Calculated properties

GaN in P6<sub>3</sub>mc, no. 186, periodically ordered alloy containing 1 Al_Ga per 8 Ga lattice sites, wurtzite phase, neutral Ga<sub>7</sub>AlN<sub>8</sub> cell with P3m1 symmetry, under uniaxial tensile stress in the [0001] direction / r2SCAN meta-GGA / d(Ga–N) of the most stretched bond at tensile strain ε = 12.5% 2.200 angstrom / d(Ga–N) of the most stretched bond at tensile strain ε = 13.4% 2.242 angstrom / d(Ga–N) of the most stretched bond at tensile strain ε = 15% 2.318 angstrom / d(Ga–N) of the most stretched bond at tensile strain ε = 17.5% 2.610 angstrom